Calculated properties

| Crystal | Case | Theory | Remark | Result |
|---|---|---|---|---|
| cleavage of the Al–O bond by HCl in water for the AlCl2(H2O)-OAl(OH)2(H2O) cluster model of Al2O3 | 3 extra explicit H2O, [preassociated etchant] = 1 M, via initial coordination of the entering group to the metal | r2SCAN-D4/SMD//B3LYP-D4 | this method missed its lab check; the metal has fewer neighbors than in many solids, so may react far more easily than its film; the metal may hold too few waters; ωB97M-V's barriers on metals are below measured ones; forms with a further bridge, which can be much lower, were left out | Δ‡G at 25 °C (greatest increase from the reactants or any preceding local minimum) 67.1 kJ mol⁻¹; base-10 logarithm of the per-bond Eyring rate in s⁻¹ at 25 °C and a pre-associated etchant concentration of 1 mol L⁻¹ 1.0 |
| hydrolytic cleavage of the germanium–oxygen bond of the GeO model compound Ge(OH)-OGeOH by H3O⁺ in aqueous acid | 3 additional explicit waters, etchant concentration 1 mol/L, associative mechanism, alternative to the lowest-energy path located | LC-ωPBE-D3(BJ)/SMD//B3LYP-D4 | this method missed its lab check | Δ‡G at 25 °C (greatest increase from the reactants or any preceding local minimum) 32.4 kJ mol⁻¹ |